DFT results

Experiment gives bulk Mo2GaC (MAX phase) a band gap of 0 eV (a metal, no gap). The (112̄0) surface of Mo₂GaC in No. 160 (d_slab = 6.0 Å) was studied in HSE12, where its calculated band gap E_g equals 0.00 eV.

Within r2SCAN+SOC, Ti₃Zn₂Ga in No. 123 is found to have a calculated band gap E_g of 0.00 eV.